Formula & Space group & System & Functional & Remark & Result \\
\hline
monoclinic YSeS & No. 8 & - & r2SCAN+rVV10 & - & theoretical direct band gap 2.148 eV \\
double perovskite LiLa₂TaO₆ & - & at a pressure of 12 GPa & DFT-LDA & - & theoretical direct band gap 3.941 eV \\
rhombohedral ordered Rb₁.₅KLi₀.₅As & No. 166 & - & DD-RSH-CAM & - & theoretical direct band gap 1.637 eV \\
monoclinic SnZn₅S₂Se₄ & No. 12 & - & hybrid DFT (HSE06) & - & theoretical direct band gap 1.320 eV \\
orthorhombic Cs₂AuAs & No. 63 & - & DFT-LDA & doubtful: the result may owe much to the strain of another method's geometry & theoretical direct band gap 0.799 eV \\
trigonal BeZn₅S₅Se & No. 156 & - & hybrid DFT (HSE06) & - & theoretical direct band gap 2.995 eV; mh* (harmonic average over directions) 0.451 mₑ \\
monoclinic C₁₆H₁₂O₂ & No. 4 & - & r2SCANh & - & theoretical direct band gap 3.653 eV \\
Ag2PbS3 & Cmc21 & - & DFT (PBEsol) & doubtful: the gap is so narrow that the bands may be crossed or inverted & theoretical direct band gap 0.059 eV \\